| crystal | system | method | remark | atomic s spin population ρs in the PAW sphere [electrons] | p-electron spin moment of the atom within its PAW sphere [electrons] | d spin density integrated over the atom's PAW sphere [electrons] |
|---|---|---|---|---|---|---|
| In-Ga-O in the amorphous phase (In:Ga at. ratio 1:2) | In atom (neighbours O at 2.09, 2.09 and 2.28 Å; nearest metal Ga at 3.04 Å; 2.22 Å from the defect) with the most spin in its sphere at an O vacancy holding one H (charge 0; as H on metal; the missing O was bonded to 2 In and 1 Ga; nearest metals Ga at 1.8 Å, In at 2.2 Å, In at 2.3 Å, Ga at 3.0 Å and Ga at 3.4 Å) | HSE06 on r2SCAN geometries | a learned potential made the glass; this form is never the stable one in HSE06 | 0.270 | 0.095 | 0.002 |
| In-Ga-O in the amorphous phase (In:Ga at. ratio 3:1) | In atom (neighbours O at 2.10, 2.12, 2.13 and 2.20 Å; nearest metal Ga at 3.13 Å; 2.39 Å from the defect) at an O vacancy (charge +1; the missing O was bonded to 2 In and 1 Ga; nearest metals Ga at 2.0 Å, In at 2.3 Å, In at 2.4 Å, Ga at 2.9 Å and In at 3.5 Å) | r²SCAN | a learned potential made the glass; it may ionize in a larger cell; this form is never the stable one in HSE06 | 0.016 | 0.006 | 0.003 |